Simulation summary

## tetragonal ordered Cs₀.₅Rb₀.₅Cl (P4/mmm)
DFT (PBEsol) results
polycrystalline shear modulus in the Voigt-Reuss-Hill approximation: 11.22 GPa
E_Hill: 28.21 GPa
C11: 33.53 GPa
C12: 15.64 GPa
C13: 8.81 GPa

## AgAsF4 (Cmmm)
PET-MAD-S 1.6 (machine-learned potential) results
polycrystalline shear modulus in the Voigt-Reuss-Hill approximation: 8.63 GPa
E_Hill: 24.67 GPa

## tetragonal Pb₂TiCrO₆ (P4/mmm)
PET-OMat-S (machine-learned potential) results
polycrystalline shear modulus in the Voigt-Reuss-Hill approximation: 70.95 GPa
E_Hill: 184.9 GPa
C11: 217.2 GPa
C12: 131.4 GPa
C13: 121.2 GPa
C33: 224.0 GPa

## trigonal Al₃P₂As (P3m1)
PET-MAD-S 1.6 (machine-learned potential) results
polycrystalline shear modulus in the Voigt-Reuss-Hill approximation: 44.79 GPa
E_Hill: 112.2 GPa
C11: 143.7 GPa
C12: 45.63 GPa
C13: 36.32 GPa
C33: 154.5 GPa